First-principles data

| formula | space group | system | theory | remark | result |
|---|---|---|---|---|---|
| Al2SiO5 on (0001)-oriented GaN | - | Ga atom (bonded to 1 O at 1.91 Å and 3 N at 1.92 to 1.96 Å; bonded to the added O; 1.6 Å into the GaN from the interface at the N face (000-1) of GaN) at an N dangling bond (backed by three Ga) with O in place of the N (charge 0; 1.2 Å into the GaN from the interface at the N face (000-1) of GaN) in a stack | r²SCAN ΔSCF on HSE06 geometries | atoms' shifts narrowly missed their lab check; one small model of the interface | change in the same atom's Ga 2p binding energy on introducing the defect 0.19 eV |
| B grain boundary diffusion along the Σ9 (221)[1-10] symmetric tilt boundary in fcc Rh | - | - | RPBE | the same calculation in r2SCAN missed its lab check | excess energy of B on a substitutional site over the most favorable B configuration there 1.06 eV; interstitial boron energy relative to the most stable boron state there 0.00 eV |
| V_O near the SiO2/polar-face 4H-SiC interface (model 4) | - | 5.1 Å into the amorphous SiO2 from interface 1, the Si face, (0001), of 4H-SiC against SiO2, total charge 0, reaction: Si-Si + a free H atom → Si• + H-Si, or a bridge of H | LC-ωPBE | one path at one site in one model; not checked against measurements | forward reaction barrier 0.07 eV; activation energy for the reverse reaction, E_a,r 2.48 eV; energy change of the reaction (products minus reactants) -2.41 eV |
| InGaZnO4 | P2/m | Hf on In's site next to a vacancy of Ga, with its cations ordered, on the In site with 6 O neighbours at a mean 2.19 Å, net spin 1 μB at charge +1 and 2 μB at charge 0, in a metastable form at charge +1 | r²SCAN | may be a broken-symmetry spin state; one charge is never the lowest (negative U); one charge would lose its carrier to a band; from an extrapolated curve; such barriers missed their lab check, and real ones can be far lower | E_b,n (classical, CC diagram, q = +1 before capture) 1.66 eV; Marcus activation energy for electron capture by the defect in charge state +1 1.98 eV; Marcus activation energy for hole capture by the defect in charge state 0 0.16 eV |
| shorted metal/ferroelectric/metal capacitor with P4mm BaTiO3 (001) on SrO-ended SrRuO3(001) (bottom) and under SrO-ended SrMoO3(001) (top) | - | 17 cation planes thick, ending in TiO2, cubic perovskite SrRuO3 and cubic perovskite SrMoO3 strained to fit the film, abrupt single-domain model, polarized away from the top interface | LDA on r²SCAN+rVV10 geometries | not checked against measurements; sensitive to the k-mesh; sensitive to spin; a band edge is near the Fermi level in r2SCAN+rVV10, so carriers may spill into the film | out-of-plane E-field in the film (negative if depolarizing) -0.8 MV/cm |
| ZrO2 in the polar orthorhombic (Pca2₁) phase with anion-site C (1.56%) and compensating vacancies on 1.56% of the O sites | - | no applied stress or strain, modeled with a Zr32CO62 cell | r²SCAN+rVV10 | not checked against measurements | B_VRH 216 GPa; shear modulus (Voigt–Reuss–Hill average) 101 GPa |
| α-cristobalite SiO2(101) with 4.9 Q³ silanols/nm² | - | C atom (in C16H41N4Nb; bonded to 2 H, N and C; C-N 1.46 Å, C-C 1.53 Å; one of 5 alike) of reacted Nb(NtBu)(NEt2)3 (turned into C16H41N4Nb (with H2 from the slab, on O)), adsorption density 0.61 nm⁻² | HSE06 ΔSCF on r²SCAN+rVV10 geometries | not checked against measurements; other products may be lower | core-level C 1s binding-energy shift (relative to C bonded to 2 H, N and C in gaseous Nb(NtBu)(NEt2)3, a mean over 6 such atoms) 0.77 eV |
| monoclinic zirconium(IV) oxide | No. 14 | Hf–Ti defect pair (Hf_Zr–Ti_Zr), charge -2, spin 1, about C1 symmetry, nucleus: Hf with 7 O at 2.08 to 2.27 Å, part of the defect, 3.4 Å from the atom with the most spin | HSE06 | hardly checked against measurements for such a metal; the isotropic part lacks core polarization | ¹⁷⁷Hf principal hyperfine coupling constant (smallest in magnitude) 3.28 MHz; intermediate-magnitude principal value of the ¹⁷⁷Hf hyperfine tensor 3.50 MHz; ¹⁷⁷Hf A-tensor eigenvalue of largest magnitude 3.65 MHz |